Simulation summary

rhombohedral InGaS$_{2}$ (space group R3m), keeping the InGaSe$_{2}$ lattice / PBE+D3(BJ) / mean distance to the nearest neighbour 2.495 Å / mean distance from the S site to its 3 nearest neighbours 2.495 Å